DFT results

We ran r2SCAN on Rh$_2$FeS$_4$ in P-1 and found that its calculated band gap is 0.00 eV.
When delta-SnAu in P6$_3$/mmc (+2% (0001) biaxial strain, out-of-plane dimension fixed) is calculated with PBEsol+D3(BJ), the calculated band gap is 0.00 eV. As measured, unstrained SnAu (B8_1, P63/mmc) has a band gap of 0 eV (a metal, no gap).